DFT results

[r²SCAN+rVV10] wurtzite ZnO with 25% Na and 25% In on the cation sublattice, zero stress, single Zn24Na12In12O48 SQS, homogeneous polarization switching via the nonpolar h-BN-like phase (remark: not checked against measurements): E_reversed − E_initial (dopants fixed in place) = -4.8 meV per formula unit, spontaneous polarization P_s (half the switched charge along c) = 55.2 μC cm⁻²
[r²SCAN+rVV10] polar orthorhombic ZrO2 with Sn substituting for 6.25% of the cations, (111) film, +2% biaxial strain, Zr30Sn2O64 SQS cell, homogeneous polarization switching with polar and spacer layers interchanged (remark: not checked against measurements): E_reversed − E_initial (dopants fixed in place) = 0.0 meV per formula unit, spontaneous polarization P_s (half the switched charge along c) = 43.1 μC cm⁻², projection of the spontaneous electric polarisation onto the film normal = 24.6 μC cm⁻²
[PBEsol] wurtzite ZnO with 25% Ca on the cation sublattice, ε = -1% (biaxial), (0001) film, Zn36Ca12O48 SQS supercell, collective wurtzite-to-wurtzite inversion via the layered-hexagonal geometry (remark: not checked against measurements): E_reversed − E_initial (dopants fixed in place) = 5.1 meV per formula unit, spontaneous polarization P_s (half the switched charge along c) = 77.3 μC cm⁻²
[r²SCAN+rVV10] Hf0.5Zr0.5O2 (polar orthorhombic, No. 29) doped with La and Ta on 6.25% and 6.25% of the cation sites respectively, (001) film, +2% biaxial strain, Hf14Zr14La2Ta2O64 SQS cell, homogeneous polarization switching with polar and spacer layers interchanged (remark: not checked against measurements): E_reversed − E_initial (dopants fixed in place) = -4.2 meV per formula unit, spontaneous polarization P_s (half the switched charge along c) = 42.9 μC cm⁻²